tetragonal K2TaNbO6 in No. 123; DFT-LDA; average volume per atom: 12.4 Å3/atom
trigonal Fe3PdPtNi in No. 156; GGA-PBE; net magnetization: 1.59 Bohr magnetons per atom
cubic ordered Cd0.25Zn0.75O in No. 215; GGA-PBEsol; Hill shear modulus: 31.28 GPa; Hill-averaged Young's modulus: 87.02 GPa; second-order elastic constant C11: 154.7 GPa; second-order elastic constant C12: 122.7 GPa; second-order elastic constant C44: 48.86 GPa
Fe2CoNi2 in R-3m, +0.75% biaxial strain in the (0001) plane; GGA-PBEsol; out-of-plane strain ε⊥ for the (0001) orientation: -0.393 %